{"formula": "RbWOBr4", "sg": "C2/m", "xc": "r2SCAN+U+rVV10", "ΔEf [eV per atom]": -1.32}
{"formula": "V₂Cr₄Ga₃C₃", "sg": "#15", "xc": "DFT (r2SCAN)", "ΔEf [eV per atom]": -0.26}
{"formula": "Sc₄C₂S", "sg": "#63", "xc": "DFT (r2SCAN)", "ΔEf [eV per atom]": -1.09}
{"formula": "Rb₄GeSiO₆", "sg": "#8", "xc": "DFT (r2SCAN)", "ΔEf [eV per atom]": -2.18}
{"formula": "Rb₄KBr₅", "sg": "#71", "xc": "r2SCAN+rVV10", "ΔEf [eV per atom]": -1.98}
{"formula": "Pb2BrF3", "sg": "C2/m", "xc": "DFT (r2SCAN)", "ΔEf [eV per atom]": -2.20}
{"formula": "Zr₄CP₂N", "sg": "#164", "xc": "DFT (r2SCAN)", "ΔEf [eV per atom]": -1.45}
{"formula": "C₁₆H₁₅N₃O₄", "sg": "#2", "xc": "r2SCAN+rVV10", "ΔEf [eV per atom]": -0.18}
{"formula": "HfMnRhIr", "sg": "F-43m", "xc": "DFT (r2SCAN)", "ΔEf [eV per atom]": -0.83}
{"formula": "TiV₂", "sg": "#139", "xc": "DFT (r2SCAN)", "ΔEf [eV per atom]": -0.02}
{"formula": "Sc₄Rh₅Al", "sg": "#123", "xc": "DFT (r2SCAN)", "ΔEf [eV per atom]": -1.08}
{"formula": "Rb₂Mo₃O₉(SeO₃)", "sg": "#173", "xc": "DFT (r2SCAN)", "ΔEf [eV per atom]": -1.99}
{"formula": "CeAgTeS", "sg": "#166", "xc": "r2SCAN+rVV10", "ΔEf [eV per atom]": -1.40}
{"formula": "Mg₂InGa₃", "sg": "#15", "xc": "DFT (r2SCAN)", "ΔEf [eV per atom]": -0.04}
{"formula": "NaCrP₂O₇", "sg": "#14", "xc": "r2SCAN+U", "ΔEf [eV per atom]": -2.53}
{"formula": "BaSrAgGe", "sg": "#216", "xc": "DFT (r2SCAN)", "ΔEf [eV per atom]": -0.42}
{"formula": "MnCoNiAl", "sg": "F-43m", "xc": "DFT (r2SCAN)", "ΔEf [eV per atom]": -0.50}
{"formula": "Cs₂ClF", "sg": "#166", "xc": "r2SCAN+rVV10", "ΔEf [eV per atom]": -2.59}
{"formula": "EuPd₂Al₃", "sg": "#191", "xc": "DFT (r2SCAN)", "ΔEf [eV per atom]": -0.80}
{"formula": "LaYRhPt", "sg": "Amm2", "xc": "DFT (r2SCAN)", "ΔEf [eV per atom]": -1.05}
{"formula": "Ti₂Ni₃PdAl₂", "sg": "#115", "xc": "DFT (r2SCAN)", "ΔEf [eV per atom]": -0.65}
{"formula": "Sr₂Au₂Bi", "sg": "#127", "xc": "r2SCAN+rVV10", "ΔEf [eV per atom]": -0.80}
{"formula": "CuAu₂Zn", "sg": "#139", "xc": "DFT (r2SCAN)", "ΔEf [eV per atom]": -0.15}
{"formula": "CaScPd₂As₂", "sg": "#194", "xc": "DFT (r2SCAN)", "ΔEf [eV per atom]": -1.09}
{"formula": "Ba₃UTe₇", "sg": "#44", "xc": "r2SCAN+rVV10", "ΔEf [eV per atom]": -1.42}
{"formula": "La₃CoSn₇", "sg": "#38", "xc": "DFT (r2SCAN)", "ΔEf [eV per atom]": -0.60}
{"formula": "CaLa₂Ir", "sg": "#160", "xc": "DFT (r2SCAN)", "ΔEf [eV per atom]": -0.49}
{"formula": "LaMg4Ga3", "sg": "P4/mmm", "xc": "DFT (r2SCAN)", "ΔEf [eV per atom]": -0.39}
{"formula": "LaNiAs", "sg": "#109", "xc": "DFT (r2SCAN)", "ΔEf [eV per atom]": -1.17}
{"formula": "Sc₂RuZn₃", "sg": "#166", "xc": "DFT (r2SCAN)", "ΔEf [eV per atom]": -0.46}
{"formula": "Rb3UNp2Se6", "sg": "C2/m", "xc": "r2SCAN+rVV10", "ΔEf [eV per atom]": -1.74}
{"formula": "Ba2RhPt3Sb4", "sg": "P-4m2", "xc": "DFT (r2SCAN)", "ΔEf [eV per atom]": -0.86}